Computed values

Formula & System & Functional & Remark & Quadrupole coupling C_Q of ¹⁷O [MHz] & Field-gradient asymmetry η \\
\hline
low-density amorphous InGaZnO$_4$ (5.53 g/cm³) & O atom (bonded to 2 Ga and 1 Zn; 3.79 Å from the defect) at interstitial H (charge +1; as a hydroxyl; nearest metals Zn at 2.4 Å, Ga at 2.6 Å, Ga at 2.6 Å, In at 3.1 Å and Zn at 3.2 Å) & r²SCAN & such values missed their lab check; a learned potential made the glass & -4.32 & 0.83 \\